Calculated properties

Task: estimate the rVV10 result for vanadium replacing Hf (site 2 of 3) in ZrHf<sub>3</sub>S<sub>7</sub>Se [Pm, #6] (substitution level 1/6).
Answer: ΔE<sub>sub</sub> 2.81 eV

Task: estimate the r2SCAN result for the (110) surface of Ag2GeSbS4 [Pmn21] (10.3 Å film).
Answer: ionization potential (IP) 5.10 eV

Task: estimate the MS-B86bl result for H<sub>i</sub><sup>×</sup> in RuLiF<sub>6</sub> [P312, #149] (periodic cell with 24 atoms).
Answer: computed energy separation between the highest filled and lowest empty states 0.000 eV

Task: estimate the TASK result for P<sub>i</sub><sup>×</sup> in Al<sub>7</sub>P<sub>4</sub>As<sub>3</sub> [P1, #1] (periodic cell with 28 atoms) (remark: doubtful).
Answer: computed largest eigenvalue gap in the neighborhood of the Fermi level 1.105 eV

Q: What does r2SCAN give for a (100) surface slab of FeHf<sub>4</sub> (thickness ≈ 12 Å)?
A: The total magnetic moment per atom is 0.09 Bohr magnetons per atom.

Task: estimate the N12 result for the (110) surface of Fe2Ni3Cu [P4/mmm] (5.3 Å film) (remark: doubtful).
Answer: spin polarization P close to the Fermi level -59.78 %

Task: estimate the r2SCAN result for ZnNiGeO<sub>4</sub> [Cmcm, #63] (remark: not the ground state).
Answer: length of lattice vector a 5.589 angstrom, unit-cell parameter b 8.759 angstrom and lattice constant c 6.145 angstrom

Task: estimate the revM11 result for Cu<sub>3</sub>K<sub>2</sub>RbAs<sub>2</sub> [R-3m, #166].
Answer: computed largest eigenvalue gap in the neighborhood of the Fermi level 6.496 eV and computed energy separation between the highest filled and lowest empty states 6.496 eV

Task: estimate the HSE06 result for WZrMn<sub>2</sub>O<sub>8</sub> [Cmmm, #65] (remark: not the ground state).
Answer: largest atomic spin magnetic moment 3.529 Bohr magnetons

Task: estimate the PET-OMat-S (machine-learned potential) result for ZnPt<sub>2</sub>Rh [I4/mmm, #139] (remark: without LO-TO splitting).
Answer: highest-frequency Γ mode without LO–TO splitting 206 cm^-1

Task: estimate the HSE06 result for Se<sub>S</sub> in ZnHg<sub>2</sub>STe<sub>2</sub> [I-4m2, #119] (substitution level 1/5).
Answer: ΔE<sub>sub</sub> -0.21 eV

Task: estimate the r²SCAN+rVV10 result for I<sub>i</sub><sup>×</sup> in TlLi<sub>2</sub>I<sub>3</sub> [P-4m2, #115] (periodic cell with 48 atoms).
Answer: total spin moment m<sub>s</sub> of the cell 1 Bohr magnetons and largest atomic spin magnetic moment 0.298 Bohr magnetons

Q: What does PBEsol give for SnGe3Te4 [R3m]?
A: The computed energy separation between the highest filled and lowest empty states is 0.000 eV.

Q: What does MS-B86bl give for the (100) surface plane of Pd<sub>2</sub>LaSbP [P4/nmm, #129] (4.5 Å thick layer)?
A: The density of states N(E) averaged over approximately E<sub>F</sub> ± 0.2 eV is 0.525 states/eV per atom.

Q: What does PBEsol give for Se<sub>B</sub> in hexagonal TiB<sub>2</sub> (substitution level 1/16)?
A: The density of states N(E) averaged over approximately E<sub>F</sub> ± 0.4 eV is 0.278 states/eV per atom.

Q: What does r2SCAN give for the (001) surface plane of LuAP (AlLuO<sub>3</sub>) (7.6 Å thick layer)?
A: The ionization potential (IP) is 6.37 eV.

Task: estimate the PET-MAD-S 1.6 (machine-learned potential) result for Sn<sub>2</sub>ZnBeAs<sub>4</sub> [I-4, #82].
Answer: Voigt–Reuss–Hill shear modulus 37.49 GPa, VRH Young's modulus 93.25 GPa, elastic stiffness c11 94.55 GPa, elastic stiffness c12 42.52 GPa, elastic stiffness c13 43.97 GPa and elastic stiffness c33 95.33 GPa

Task: estimate the MS0 result for Bi<sub>Sn</sub> in zeta-Sn<sub>3</sub>Cu<sub>10</sub> [P6<sub>3</sub>/m, #176] (substitution level 1/6) (remark: doubtful: it includes the strain energy of another functional's geometry).
Answer: ΔE<sub>sub</sub> 1.17 eV

Q: What does rev-vdW-DF2 give for a neutral C interstitial in La2Pd5P2 [P4/mmm] (36-atom cell)?
A: The density of states N(E) averaged over approximately E<sub>F</sub> ± 0.4 eV is 0.353 states/eV per atom.

Q: What does PBEsol give for the (100) surface plane of GaPt<sub>2</sub>YSi [P4/nmm, #129] (6.2 Å thick layer)?
A: The electron work function is 4.19 eV.

Task: estimate the PBEsol result for the (010) surface plane of Zn<sub>2</sub>SnRb<sub>2</sub>Te<sub>4</sub> [C2/m, #12] (6.7 Å thick layer).
Answer: ionization potential (IP) 3.19 eV

Q: What does r²SCAN+rVV10 give for a neutral Cu vacancy in Li3CuCl4 [R3m] (32-atom cell)?
A: The total spin moment m<sub>s</sub> of the cell is 1 Bohr magnetons and the largest atomic spin magnetic moment is 0.257 Bohr magnetons.

Task: estimate the PBEsol result for Ga<sub>6</sub>Pt<sub>2</sub>Ni<sub>2</sub>La [Amm2, #38].
Answer: polycrystalline transverse sound velocity 2.240 km s⁻¹ and Debye temperature from elastic constants 297.8 K

Task: estimate the LDA result for the (010) surface plane of SnGa<sub>3</sub>Pd [P2<sub>1</sub>/m, #11] (7.8 Å thick layer).
Answer: electron work function 4.44 eV

Q: What does MS-PBEl give for a two-dimensional structure of SiTe [P-3m1, #164] (number of layers: 4)?
A: The computed band gap is 0.00 eV.
Measurements on bulk SiTe (amorphous) find an optical gap of 1.24 eV (mobility edge to mobility edge transition, pump-probe reflectivity).

Task: estimate the PBEsol result for SrCaCu2P2 [P-3m1] (remark: without LO-TO splitting).
Answer: highest-frequency Γ mode without LO–TO splitting 293 cm^-1

Task: estimate the SCAN+rVV10 result for a sheet of In4Se3S [Pm] (2 layers) (remark: doubtful).
Answer: EA 4.47 eV

Q: What does mBJ give for VSe [Cmcm, #63]?
A: The largest atomic spin magnetic moment is 2.432 Bohr magnetons.

Task: estimate the PBEsol result for v<sub>Ti</sub><sup>×</sup> in AlNi<sub>2</sub>Ti [P6<sub>3</sub>/mmc, #194] (supercell size: 32 atoms, reference: pure elements).
Answer: formation enthalpy 4.08 eV

Task: estimate the PBEsol result for Al<sub>3</sub>V<sub>2</sub> [P4/m, #83].
Answer: average volume per atom 14.1 Å³ per atom

Q: What does r²SCAN+SOC give for v<sub>Ta</sub><sup>×</sup> (9-fold site) in Cu<sub>2</sub>Ta<sub>3</sub> [I4/mmm, #139] (periodic cell with 25 atoms)?
A: The density of states N(E) averaged over approximately E<sub>F</sub> ± 0.4 eV is 0.645 states/eV per atom.

Q: What does PBEsol give for SnVS<sub>4</sub> [P2<sub>1</sub>/c, #14]?
A: The density of states N(E) averaged over approximately E<sub>F</sub> ± 0.4 eV is 0.500 states/eV per atom, the spin polarization P close to the Fermi level is 25.25 %, the Voigt–Reuss–Hill shear modulus is 38.02 GPa, the VRH Young's modulus is 93.94 GPa, the largest atomic spin magnetic moment is 1.146 Bohr magnetons and the Poisson's ratio (Hill) is 0.235.